Simulation summary

According to r²SCAN, rhombohedral Ti₂B₂C [R3̄m, #166] has a magnetization M of 0.0 μ_B/atom.